Simulation summary

Within r2SCAN-D4/SMD//B3LYP-D4 with 12 explicit outer waters, the proton dissociation step [CoF(H$_{2}$O)$_{5}$]^2+ <=> [CoF(OH)(H$_{2}$O)$_{4}$]^+ + H^+ in water (remark: the same calculation in ωB97M-V/SMD missed its lab check; the method's mean absolute error on like measurements is 2.6 log units) is found to have a pKa value at 25 °C of 1.9.

the acid dissociation [Cu(C$_{5}$H$_{7}$O$_{2}$)(H$_{2}$O)] ⇌ [Cu(C$_{5}$H$_{7}$O$_{2}$)(OH)]⁻ + H⁺ in water (ligand, in any protonation state: acetylacetonate) was studied in ωB97M-V/SMD//B3LYP-D4 with 12 explicit outer waters plus a DLPNO-CCSD(T) correction found without them (remark: the same calculation in ωB97M-V/SMD missed its lab check; the method's mean absolute error on like measurements is 1.9 log units), where its pKa value at 25 °C equals 8.9.

the acid dissociation [Co(C$_{4}$H$_{5}$O$_{6}$)(H$_{2}$O)$_{4}$]⁺(aq) ⇌ [Co(C$_{4}$H$_{4}$O$_{6}$)(H$_{2}$O)$_{3}$](aq) + H$_{2}$O + H⁺(aq) (ligand, in any protonation state: L-tartrate) was studied in PBE0-D3(BJ)/SMD//B3LYP-D4 with no outer waters and a literature proton hydration energy (remark: the same calculation in ωB97M-V/SMD missed its lab check; the method's mean absolute error on like measurements is 4.1 log units), where its pKa value at 25 °C equals 0.9.

Within ωB97M-V/C-PCM//B3LYP-D4 with no outer waters and a literature proton hydration energy, the aqueous equilibrium [NbO(C2O4)(OH)(H2O)2] ⇌ [NbO(C2O4)(OH)2(H2O)]⁻ + H⁺ (ligand, in any protonation state: oxalate) (remark: the same calculation in ωB97M-V/SMD missed its lab check) is found to have a pKa value at 25 °C of -6.3.

the acid dissociation [MoO$_{2}$(C$_{4}$H$_{5}$O$_{6}$)(OH)(H$_{2}$O)] ⇌ [MoO$_{2}$(C$_{4}$H$_{4}$O$_{6}$)(OH)(H$_{2}$O)]⁻ + H⁺ in water (ligand, in any protonation state: L-tartrate) was studied in PBE0-D3(BJ)/SMD//B3LYP-D4 with no outer waters and a literature proton hydration energy (remark: the same calculation in ωB97M-V/SMD missed its lab check; the method's mean absolute error on like measurements is 4.1 log units), where its pKa value at 25 °C equals -1.3.

the proton dissociation step [Ru(C$_{5}$H$_{7}$O$_{2}$)(H$_{2}$O)$_{4}$]^2+ <=> [Ru(C$_{5}$H$_{7}$O$_{2}$)(OH)(H$_{2}$O)$_{3}$]^+ + H^+ in water (ligand, in any protonation state: acetylacetonate) was studied in PBE0-D3(BJ)/SMD//B3LYP-D4 with no outer waters and a literature proton hydration energy (remark: the same calculation in ωB97M-V/SMD missed its lab check; the method's mean absolute error on like measurements is 4.1 log units), where its pKa value at 25 °C equals 2.7.

the acid dissociation [Si(C$_{6}$H$_{6}$O$_{7}$)(OH)$_{2}$(H$_{2}$O)] ⇌ [Si(C$_{6}$H$_{6}$O$_{7}$)(OH)$_{3}$]⁻ + H⁺ in water (ligand, in any protonation state: citrate) was studied in PBE0-D3(BJ)/SMD//B3LYP-D4 with no outer waters and a literature proton hydration energy (remark: the same calculation in ωB97M-V/SMD missed its lab check; the method's mean absolute error on like measurements is 4.1 log units), where its pKa value at 25 °C equals 0.5.

Within r2SCAN-D4/SMD//B3LYP-D4 with no outer waters and a literature proton hydration energy, the aqueous equilibrium C2H3N3 ⇌ C2H2N3⁻ + H⁺ (ligand, in any protonation state: 1,2,4-triazole) (remark: the same calculation in ωB97M-V/SMD missed its lab check; the method's mean absolute error on like measurements is 3.4 log units) is found to have a pKa value at 25 °C of 15.1.

the aqueous equilibrium [MoOF(OH)2(H2O)2] ⇌ [MoOF(OH)3]⁻ + H2O + H⁺ was studied in ωB97M-V/C-PCM//B3LYP-D4 with no outer waters and a literature proton hydration energy (remark: the same calculation in ωB97M-V/SMD missed its lab check), where its pKa value at 25 °C equals -0.9.

Within PBE0-D3(BJ)/SMD//B3LYP-D4 with no outer waters and a literature proton hydration energy, the equilibrium [SbF$_{3}$(OH)]⁻(aq) + H$_{2}$O ⇌ [SbF$_{3}$(OH)$_{2}$]²⁻(aq) + H⁺(aq) (remark: the same calculation in ωB97M-V/SMD missed its lab check; the method's mean absolute error on like measurements is 4.1 log units) is found to have a pKa value at 25 °C of 21.2.

Within PBE0-D3(BJ)/SMD//B3LYP-D4 with 12 explicit outer waters, [Co(OH)(H$_{2}$O)$_{5}$]⁺(aq) = [Co(OH)$_{2}$(H$_{2}$O)$_{4}$](aq) + H⁺(aq) (remark: the same calculation in ωB97M-V/SMD missed its lab check; the method's mean absolute error on like measurements is 2.2 log units) is found to have a pKa value at 25 °C of 9.0.

Within PBE0-D3(BJ)/SMD//B3LYP-D4 with 12 explicit outer waters, [Ce(C$_{2}$HO$_{4}$)(H$_{2}$O)$_{7}$]²⁺ = [Ce(C$_{2}$O$_{4}$)(H$_{2}$O)$_{6}$]⁺ + H$_{2}$O + H⁺ (aqueous) (ligand, in any protonation state: oxalate) (remark: the same calculation in ωB97M-V/SMD missed its lab check; the method's mean absolute error on like measurements is 2.2 log units) is found to have a pKa value at 25 °C of -1.4.

Within PBE0-D3(BJ)/SMD//B3LYP-D4 with no outer waters and a literature proton hydration energy, the aqueous equilibrium [Ru(C2H8N2)(H2O)4]³⁺ ⇌ [Ru(C2H8N2)(OH)(H2O)3]²⁺ + H⁺ (ligand, in any protonation state: ethylenediamine) (remark: the same calculation in ωB97M-V/SMD missed its lab check; the method's mean absolute error on like measurements is 4.1 log units) is found to have a pKa value at 25 °C of -2.8.

the formation of [In(C$_{2}$O$_{4}$)(H$_{2}$O)$_{4}$]⁺(aq) from [In(C$_{2}$HO$_{4}$)(H$_{2}$O)$_{6}$]²⁺(aq) with release of H⁺ and 2 H$_{2}$O into solution (ligand, in any protonation state: oxalate) was studied in ωB97M-V/C-PCM//B3LYP-D4 with no outer waters and a literature proton hydration energy (remark: the same calculation in ωB97M-V/SMD missed its lab check), where its pKa value at 25 °C equals -9.9.

the aqueous equilibrium [SeO3(OH)]⁻ ⇌ [SeO4]²⁻ + H⁺ was studied in r2SCAN-D4/SMD//B3LYP-D4 with 12 explicit outer waters (remark: the same calculation in ωB97M-V/SMD missed its lab check; the method's mean absolute error on like measurements is 2.6 log units), where its pKa value at 25 °C equals 2.1.

Within PBE0-D3(BJ)/SMD//B3LYP-D4 with 12 explicit outer waters, the proton dissociation step [Ru(C$_{3}$H$_{4}$N$_{2}$)(H$_{2}$O)$_{5}$]^2+ <=> [Ru(C$_{3}$H$_{4}$N$_{2}$)(OH)(H$_{2}$O)$_{4}$]^+ + H^+ in water (ligand, in any protonation state: imidazole) (remark: the same calculation in ωB97M-V/SMD missed its lab check; the method's mean absolute error on like measurements is 2.2 log units) is found to have a pKa value at 25 °C of 5.6.

the acid dissociation [GeF$_{2}$(OH)$_{2}$(H$_{2}$O)$_{2}$] ⇌ [GeF$_{2}$(OH)$_{3}$]⁻ + H$_{2}$O + H⁺ in aqueous solution was studied in LC-ωPBE-D3(BJ)/SMD//B3LYP-D4 with no outer waters and a literature proton hydration energy (remark: the same calculation in ωB97M-V/SMD missed its lab check; the method's mean absolute error on like measurements is 4.1 log units), where its pKa value at 25 °C equals -4.9.

Within ωB97M-V/SMD//B3LYP-D4 with 12 explicit outer waters plus a DLPNO-CCSD(T) correction found without them, [B(OH)$_{3}$](aq) + H$_{2}$O ⇌ [B(OH)$_{4}$]⁻(aq) + H⁺(aq) (remark: the same calculation in ωB97M-V/SMD missed its lab check; the method's mean absolute error on like measurements is 1.9 log units) is found to have a pKa value at 25 °C of 8.4.

[In(C$_{6}$H$_{6}$O$_{7}$)(H$_{2}$O)$_{4}$]⁺(aq) = [In(C$_{6}$H$_{5}$O$_{7}$)(H$_{2}$O)$_{4}$](aq) + H⁺(aq) (ligand, in any protonation state: citrate) was studied in ωB97M-V/SMD//B3LYP-D4 with 12 explicit outer waters (remark: this method missed its lab check; the method's mean absolute error on like measurements is 1.6 log units), where its pKa value at 25 °C equals 0.5 and its standard free energy of reaction (ΔG°_r, 25 °C) equals 2.9 kJ/mol.

[Ti(C$_{2}$H$_{3}$O$_{2}$)(OH)$_{3}$(H$_{2}$O)](aq) + H$_{2}$O ⇌ [TiO(C$_{2}$H$_{3}$O$_{2}$)(OH)$_{2}$(H$_{2}$O)$_{2}$]⁻(aq) + H⁺(aq) (ligand, in any protonation state: acetate) was studied in PBE0-D3(BJ)/SMD//B3LYP-D4 with 12 explicit outer waters (remark: the same calculation in ωB97M-V/SMD missed its lab check; the method's mean absolute error on like measurements is 2.2 log units), where its pKa value at 25 °C equals 7.4.

the proton dissociation step [TiO(H$_{2}$O)$_{5}$]^2+ <=> [Ti(OH)$_{3}$(H$_{2}$O)$_{3}$]^+ + H^+ in water was studied in LC-ωPBE-D3(BJ)/SMD//B3LYP-D4 with no outer waters and a literature proton hydration energy (remark: the same calculation in ωB97M-V/SMD missed its lab check; the method's mean absolute error on like measurements is 4.1 log units), where its pKa value at 25 °C equals -1.3.

the proton dissociation step [Cr(H$_{2}$PO$_{4}$)(H$_{2}$O)$_{5}$]^2+ <=> [Cr(HPO$_{4}$)(H$_{2}$O)$_{5}$]^+ + H^+ in water (ligand, in any protonation state: phosphate) was studied in ωB97M-V/SMD//B3LYP-D4 with no outer waters and a literature proton hydration energy (remark: this method missed its lab check; the method's mean absolute error on like measurements is 4.1 log units), where its pKa value at 25 °C equals -3.4 and its standard free energy of reaction (ΔG°_r, 25 °C) equals -19.2 kJ/mol.

Within r2SCAN-D4/SMD//B3LYP-D4 with 12 explicit outer waters, the aqueous equilibrium [Bi(C3H4N2)(H2O)7]³⁺ ⇌ [Bi(C3H4N2)(OH)(H2O)5]²⁺ + H2O + H⁺ (ligand, in any protonation state: imidazole) (remark: the same calculation in ωB97M-V/SMD missed its lab check; the method's mean absolute error on like measurements is 2.6 log units) is found to have a pKa value at 25 °C of 0.4.

Within r2SCAN-D4/SMD//B3LYP-D4 with no outer waters and a literature proton hydration energy, the aqueous equilibrium [BaF(H2O)7]⁺ + H2O ⇌ [BaF(OH)(H2O)7] + H⁺ (remark: the same calculation in ωB97M-V/SMD missed its lab check; the method's mean absolute error on like measurements is 4.0 log units) is found to have a pKa value at 25 °C of 18.5.

[Ni(H$_{3}$SiO$_{4}$)(H$_{2}$O)$_{5}$]⁺(aq) = [Ni(H$_{3}$SiO$_{4}$)(OH)(H$_{2}$O)$_{4}$](aq) + H⁺(aq) (ligand, in any protonation state: silicate) was studied in PBE0-D3(BJ)/SMD//B3LYP-D4 with no outer waters and a literature proton hydration energy (remark: the same calculation in ωB97M-V/SMD missed its lab check; the method's mean absolute error on like measurements is 4.1 log units), where its pKa value at 25 °C equals 11.6.

Within ωB97M-V/SMD//B3LYP-D4 with 12 explicit outer waters plus a DLPNO-CCSD(T) correction found without them, the deprotonation of [WO(OH)2(H2O)3]²⁺ in water to give [WO2(OH)(H2O)3]⁺ and H⁺ (remark: the same calculation in ωB97M-V/SMD missed its lab check; the method's mean absolute error on like measurements is 1.9 log units) is found to have a pKa value at 25 °C of -9.0.

the aqueous equilibrium CH2N4 ⇌ CHN4⁻ + H⁺ (ligand, in any protonation state: tetrazolate) was studied in ωB97M-V/SMD//B3LYP-D4 with 12 explicit outer waters (remark: the method's mean absolute error on like measurements is 1.1 log units), where its pKa value at 25 °C equals 4.5 and its standard free energy of reaction (ΔG°_r, 25 °C) equals 25.9 kJ/mol.

the acid dissociation [CrCl$_{3}$(H$_{2}$O)$_{3}$] ⇌ [CrCl$_{3}$(OH)(H$_{2}$O)$_{2}$]⁻ + H⁺ in water was studied in r2SCAN-D4/SMD//B3LYP-D4 with no outer waters and a literature proton hydration energy (remark: the same calculation in ωB97M-V/SMD missed its lab check; the method's mean absolute error on like measurements is 4.0 log units), where its pKa value at 25 °C equals 6.4.

the acid dissociation [Co(C$_{6}$H$_{6}$O$_{7}$)(H$_{2}$O)$_{3}$] ⇌ [Co(C$_{6}$H$_{5}$O$_{7}$)(H$_{2}$O)$_{3}$]⁻ + H⁺ in water (ligand, in any protonation state: citrate) was studied in ωB97M-V/SMD//B3LYP-D4 with 12 explicit outer waters (remark: this method missed its lab check; the method's mean absolute error on like measurements is 1.6 log units), where its pKa value at 25 °C equals 4.1 and its standard free energy of reaction (ΔG°_r, 25 °C) equals 23.6 kJ/mol.

Within LC-ωPBE-D3(BJ)/SMD//B3LYP-D4 with no outer waters and a literature proton hydration energy, the aqueous equilibrium [CrCl4(H2O)2]⁻ ⇌ [CrCl4(OH)(H2O)]²⁻ + H⁺ (remark: the same calculation in ωB97M-V/SMD missed its lab check; the method's mean absolute error on like measurements is 4.1 log units) is found to have a pKa value at 25 °C of 11.4.

[Ru(NH$_{3}$)$_{4}$(H$_{2}$O)$_{2}$]3+ = [Ru(NH$_{3}$)$_{4}$(OH)(H$_{2}$O)]2+ + H+ (aqueous) was studied in PBE0-D3(BJ)/SMD//B3LYP-D4 with no outer waters and a literature proton hydration energy (remark: the same calculation in ωB97M-V/SMD missed its lab check; the method's mean absolute error on like measurements is 4.1 log units), where its pKa value at 25 °C equals 0.6.

Within r2SCAN-D4/SMD//B3LYP-D4 with no outer waters and a literature proton hydration energy, the aqueous equilibrium [LaCl(H2O)7]²⁺ + H2O ⇌ [LaCl(OH)(H2O)7]⁺ + H⁺ (remark: the same calculation in ωB97M-V/SMD missed its lab check; the method's mean absolute error on like measurements is 4.0 log units) is found to have a pKa value at 25 °C of 12.4.